Computed values

According to r2SCAN+rVV10, Cs2RbPaSe4 (space group P2/m, #10) (at a temperature of 300 K) has a lattice thermal conductivity of 0.69 W/(m K), an isotopically pure lattice thermal conductivity of 0.69 W/(m K), a lattice thermal conductivity in 100 nm grains of 0.62 W/(m K), a lattice thermal diffusivity of 0.62 mm²/s, an isochoric heat capacity of 1.10 MJ/(m³ K) and a heat capacity weighted anharmonic linewidth percent of frequency of 6.4. At the r2SCAN level, ordered CuIn0.5Ga0.5S2 (space group I-42m, #121) (at a temperature of 300 K) shows a lattice thermal conductivity of 8.3 W/(m K), an isotopically pure lattice thermal conductivity of 8.4 W/(m K), a lattice thermal conductivity in 100 nm grains of 3.4 W/(m K), a lattice thermal diffusivity of 4.4 mm²/s, an isochoric heat capacity of 1.90 MJ/(m³ K) and a heat capacity weighted anharmonic linewidth percent of frequency of 2.2. At the r2SCAN+rVV10 level, Gd2SnI2 (space group P-3m1, #164) (at a temperature of 600 K) shows a lattice thermal conductivity of 1.7 W/(m K), an isotopically pure lattice thermal conductivity of 1.7 W/(m K), a lattice thermal conductivity in 100 nm grains of 1.3 W/(m K), a lattice thermal diffusivity of 1.4 mm²/s, an isochoric heat capacity of 1.15 MJ/(m³ K) and a heat capacity weighted anharmonic linewidth percent of frequency of 2.0. At the r2SCAN+U level, BaFe2(P2O7)F2 (space group Pmmn, #59) (at a temperature of 300 K) shows a lattice thermal conductivity (a) of 1.8 W/(m K), a lattice thermal conductivity (b) of 2.0 W/(m K) and a lattice thermal conductivity (c) of 2.0 W/(m K). At the r2SCAN level, EuSnTeO6 (space group P312, #149) (at a temperature of 300 K) shows a lattice thermal conductivity of 5.6 W/(m K), an isotopically pure lattice thermal conductivity of 5.6 W/(m K), a lattice thermal conductivity in 100 nm grains of 3.9 W/(m K), a lattice thermal diffusivity of 2.5 mm²/s, an isochoric heat capacity of 2.24 MJ/(m³ K) and a heat capacity weighted anharmonic linewidth percent of frequency of 1.9. According to r2SCAN+rVV10, YInSe3 (space group P3m1, #156) (at a temperature of 300 K) has a lattice thermal conductivity of 5.7 W/(m K), an isotopically pure lattice thermal conductivity of 5.8 W/(m K), a lattice thermal conductivity in 100 nm grains of 3.7 W/(m K), a lattice thermal diffusivity of 4.2 mm²/s, an isochoric heat capacity of 1.38 MJ/(m³ K) and a heat capacity weighted anharmonic linewidth percent of frequency of 1.3. At the r2SCAN+U level, GaVF6 (space group R-3, #148) (at a temperature of 300 K) shows a lattice thermal conductivity (a) of 8.5 W/(m K), a lattice thermal conductivity (b) of 8.5 W/(m K) and a lattice thermal conductivity (c) of 12 W/(m K). According to r2SCAN+rVV10, MgSb2S4 (space group C2/m, #12) (at a temperature of 300 K) has a lattice thermal conductivity of 3.2 W/(m K), an isotopically pure lattice thermal conductivity of 3.2 W/(m K), a lattice thermal conductivity in 100 nm grains of 2.4 W/(m K), a lattice thermal diffusivity of 2.2 mm²/s, an isochoric heat capacity of 1.47 MJ/(m³ K) and a heat capacity weighted anharmonic linewidth percent of frequency of 2.6.